Simulation summary

| Compound | System | Functional | Remark | Barrier to hop into a neighbouring Hf vacancy [eV] |
|---|---|---|---|---|
| amorphous Hf41Si11N48 with one Hf atom replaced by Sb | unweighted average over sites | RPBE on r2SCAN geometries | not checked against measurements; a learned potential made the glass; sites were chosen for an easy hop of the host's atom | 0.92 |
| amorphous Hf41Si11N48 with one Hf atom replaced by B | unweighted average over sites | DFT-r2SCAN | not checked against measurements; a learned potential made the glass; sites were chosen for an easy hop of the host's atom | 1.41 |